{"formula": "Ta2O5", "sg": "Pmmn", "xc": "DFT-PBEsol", "hole effective mass m_h* harmonically averaged over directions [m_e]": 2.195}
{"formula": "ordered AlP0.75As0.25", "sg": "R3m", "xc": "r²SCAN+D3(BJ)", "hole effective mass m_h* harmonically averaged over directions [m_e]": 0.365}
{"formula": "ordered AlP0.8As0.2", "sg": "I-4", "case": "-3% biaxial strain in the (001) plane", "xc": "DFT-PBEsol", "hole effective mass m_h* harmonically averaged over directions [m_e]": 0.330, "ΔE vs. the undeformed cell [meV/atom]": 15.39, "direction-averaged in-plane stress σ_ip (positive for tension) [GPa]": -4.017}
{"formula": "rhombohedral Ba2BiTaO6", "case": "-2% biaxial strain in the (0001) plane", "xc": "DFT-PBE", "hole effective mass m_h* harmonically averaged over directions [m_e]": 0.404, "direction-averaged in-plane stress σ_ip (positive for tension) [GPa]": -4.238}
{"formula": "Sr2ZrPbO6", "sg": "P4/mmm", "xc": "DFT-PBE", "remark": "doubtful", "hole effective mass m_h* harmonically averaged over directions [m_e]": 0.845}
{"formula": "t-ZrO2", "case": "at 5 GPa", "xc": "DFT-PBE", "remark": "doubtful", "hole effective mass m_h* harmonically averaged over directions [m_e]": 1.501}
{"formula": "ordered Mg0.5Zn0.5Se0.5Te0.5", "sg": "Pmm2", "case": "+1.5% biaxial strain in the (001) plane", "xc": "DFT-PBEsol", "hole effective mass m_h* harmonically averaged over directions [m_e]": 0.311, "ΔE vs. the undeformed cell [meV/atom]": 1.863, "direction-averaged in-plane stress σ_ip (positive for tension) [GPa]": 0.762}
{"formula": "ScGaO3", "sg": "R32", "xc": "DFT-PBE", "remark": "doubtful", "hole effective mass m_h* harmonically averaged over directions [m_e]": 1.446}
{"formula": "GaB3SbAs3", "sg": "Ima2", "xc": "PBE+D3(BJ)", "remark": "doubtful: the gap is so narrow that the bands may be inverted", "hole effective mass m_h* harmonically averaged over directions [m_e]": 0.192}
{"formula": "In3GaSe3S", "sg": "P3m1", "case": "-0.5% biaxial strain in the (0001) plane", "xc": "GLLB-SC", "hole effective mass m_h* harmonically averaged over directions [m_e]": 0.257}
{"formula": "ScIn2AlO6", "sg": "R3", "xc": "DFT-PBEsol", "remark": "doubtful", "hole effective mass m_h* harmonically averaged over directions [m_e]": 1.536}
{"formula": "Zn2Ga3AlO8", "sg": "R-3m", "case": "+1.5% biaxial strain in the (0001) plane", "xc": "DFT-PBE", "remark": "doubtful", "hole effective mass m_h* harmonically averaged over directions [m_e]": 1.430}
{"formula": "AlBN2", "sg": "R3m", "xc": "DFT (LDA)", "remark": "doubtful", "hole effective mass m_h* harmonically averaged over directions [m_e]": 0.722}
{"formula": "BaCaSn2O6", "sg": "P4/mmm", "xc": "DFT-PBEsol", "remark": "doubtful", "hole effective mass m_h* harmonically averaged over directions [m_e]": 1.023}
{"formula": "ordered Ge0.5Si0.5O2", "sg": "P21", "case": "-3.6% biaxial strain in the (100) plane, other dimensions held", "xc": "TPSS", "hole effective mass m_h* harmonically averaged over directions [m_e]": 2.748}
{"formula": "ordered Hf0.25Zr0.5Ti0.25O2", "sg": "I-4", "case": "+3% uniaxial strain along [001]", "xc": "DFT-PBE", "hole effective mass m_h* harmonically averaged over directions [m_e]": 1.598}